Computed values

[r2SCAN+D3(BJ)-ATM] InP (100) surface in P4_2/mnm, film thickness 14.3 Å: ionisation energy = 5.50 eV; vs experiment: InP (F-43m): ionisation energy 5.65 eV ((100) face, cleaned and annealed surface, UV photoemission)
[WC] CoNi4Cu5 in C2/m, (100) surface, 6.2 Å film: net magnetic moment μ = 0.39 μ_B/atom
[r2SCAN meta-GGA] Ge6Si3C in I-4m2, substitutional B on the C site, 1 out of 5: lattice constant a = 3.804 angstrom, unit-cell edge length c = 27.20 angstrom, average bond length at the dopant site (4 nearest neighbors) = 2.221 angstrom, relative change in mean atomic volume = 0.359 %
[HSEsol] Y4ScAg5 (110) surface in P4/mmm, film thickness 9.9 Å: work function φ = 3.34 eV
[r2SCAN meta-GGA] LaRhP (11-20) surface in P6_3/mmc, film thickness 4.1 Å: average distance from each atom to its closest neighbor = 2.485 angstrom, slab thickness d between the centres of the outermost atoms = 2.116 angstrom, closest atom–atom distance = 2.264 angstrom
[HSE06 hybrid DFT] HfZrZn4, slab cut parallel to the (100) plane, thickness ≈ 8 Å, indexed as {11-20} in the underlying hexagonal cell, Hg substituted for the outermost Zn (remark: doubtful: this k-mesh is coarse for a metal): work function φ = 4.87 eV
[DFT (PBEsol)] Ta2NbVO10 in Pm: atomic volume = 16.7 A^3/atom
[r2SCAN meta-GGA] YTaO4 (110) surface in I4_1md, film thickness 4.9 Å: E_surf = 0.80 J/m2
[revTPSS] Sn3SeTe2 (11-20) surface in P-3m1, film thickness 8.7 Å: ionisation energy = 4.57 eV
[BEEF-vdW] La2PtSi2 in C2/m: near-Fermi-level density of states (DOS, window half-width ≈ 0.4 eV) = 0.662 states/eV per atom
[DFT (PBEsol)] Ti6RhCu (100) surface in I4/mmm, film thickness 6.4 Å: work function φ = 4.19 eV
[BEEF-vdW] Ca3Ag2AuPSb2 in Amm2: calculated Eg = 0.00 eV
[DFT (PBEsol)] Mo3Ga3B in Imm2 (remark: doubtful: the cell and its end members may not have kept one structure): ΔH_mix relative to Mo3B4 (Immm) and Mo3Ga4 (Immm) = 250.6 meV atom⁻¹
[DFT-LDA] NbMo2 (10-10) surface in P-3m1, film thickness 7.8 Å (remark: doubtful: it includes the strain energy of another functional's geometry): E_surf = 3.43 J/m2
[DFT (PBEsol)] CaMnIrGe2 in I-4m2, substitutional Ni on the Ir site, 20% Ni substitution: lattice constant a = 4.009 angstrom, unit-cell edge length c = 10.62 angstrom, average bond length at the dopant site (4 nearest neighbors) = 2.358 angstrom, relative change in mean atomic volume = -0.836 %
[DFT (PBEsol)] HfCo6Ga5 (010) surface in Cmmm, film thickness 18.3 Å: E_surf = 1.69 J/m2
[r2SCAN meta-GGA] Ni3Cu3Al2 in P3m1: formation energy = -0.05 eV atom⁻¹
[HSE06 hybrid DFT] TiV3C2P2 in P3m1, neutral vanadium vacancy (site 2 of 3), 32-atom simulation cell, with respect to the elemental phases (remark: doubtful: it includes the strain energy of another functional's geometry): energy of formation = 4.59 eV
[DFT (PBEsol)] Nb2Pd4InGa in Pmmm, substitutional Li on the Pd site, 1 out of 16: energy of substitution = 0.90 eV
[DFT-LDA] D022 TaPd3, substitutional Mo on the Pd site (site 1 of 2), 1 out of 27 (remark: doubtful: it includes the strain energy of another functional's geometry): energy of substitution = 1.63 eV
[DFT (PBEsol)] AgCrTe2 (11-20) surface in R-3m, film thickness 7.9 Å: net magnetic moment μ = 0.75 μ_B/atom
[DFT (PBEsol)] Y2PSe in Cmcm: atomic volume = 22.8 A^3/atom
[r2SCAN+D3(BJ)] Zr3NbTe8 in R-3m, substitutional Sb on the Nb site, 1 out of 4: energy of substitution = 1.43 eV
[DFT (PBEsol)] Z phase (NbCrN), (110)-oriented surface, film thickness 4.2 Å: work function φ = 3.85 eV